## monoclinic Na4GaBr5 (C2/m), constrained to the Na4GaI5 lattice
DFT-HSE06 results
calculated band gap: 4.41 eV

## cubic CSe2 (Pa-3), pressure: 0.5 GPa
DFT (LDA) results
calculated smallest direct gap: 2.011 eV

## triclinic C11H17NS3 (P1)
r2SCAN+D4 results
remark: doubtful
mean electron mass: 5.73 m_e

## trigonal Ba2MgSb2 (P-3m1)
DFT-r2SCAN results
volume: 39.5 Å³/atom

## rhombohedral SrPbSSe (R3m), constrained to the SrCaSSe lattice
B1WC results
calculated band gap: 2.25 eV

## Fe10SnSi (C2/m)
DFT-r2SCAN results
net moment: 2.13 μB/atom

## tetragonal Cd2SeTe (P-4m2), +3% axial strain along [100] at fixed cross-section
DFT-PBEsol results
lowest optical phonon at the zone centre (negative if imaginary): 40.91 cm⁻¹

## tetragonal YGe2 (I4_1/amd), +2% isotropic strain within the (001) plane
SCAN+rVV10 results
density of states within about 0.2 eV of the Fermi level: 0.328 states/eV per atom